Task: estimate the HSE06 result for trigonal BaZrV2O8 (space group P-3m1).
Answer: theoretical least direct gap 4.55 eV

Task: estimate the r2SCAN+rVV10 result for RbBa2ThAs3 (space group Cc).
Answer: density 6.12 g/cm³, energy above competing phases 131 meV/atom and cohesive energy 4.18 eV/atom

Q: What does r²SCAN give for orthorhombic MgRhPb (space group Pnma)?
A: The shear modulus is 31 GPa and the Young's modulus is 84 GPa.

Q: What does PBE give for orthorhombic zirconium sesquioxide (space group Pnma)?
A: The net moment is 0.0 μB per atom.

Task: estimate the r²SCAN result for YTaNb3N5 (space group R-3m).
Answer: density 9.12 g/cm³, energy above competing phases 54 meV/atom, cohesive energy 6.94 eV/atom and states at Fermi level 0.08 per eV per atom

Q: What does r2SCAN+rVV10 give for tetragonal BaSiP2 (space group I-42d)?
A: The net moment is 0.0 μB per atom.

Task: estimate the r2SCAN+rVV10 result for triclinic copper tungstate (space group P-1).
Answer: theoretical least direct gap 1.17 eV

Task: estimate the r²SCAN result for orthorhombic Fe5Co2P (space group Cmcm).
Answer: energy of formation -0.1 eV per atom

Task: estimate the r²SCAN result for monoclinic barium hexathiohypodiphosphate (space group P21/c).
Answer: net moment 0.0 μB per atom

Task: estimate the HSE06 result for trigonal LiOsWO6 (space group P321).
Answer: largest atomic moment 1.24 μB, magnetisation 0.00 T and lead of parallel spins over the best other order -133 meV per magnetic atom

Q: What does r2SCAN+rVV10 give for RbCr2OSe2 (space group P4/mmm)?
A: The energy of formation is -1.4 eV per atom.

Task: estimate the r²SCAN result for tetragonal NaGdRu4P4 (space group P4/mmm).
Answer: shear modulus 84 GPa and Young's modulus 202 GPa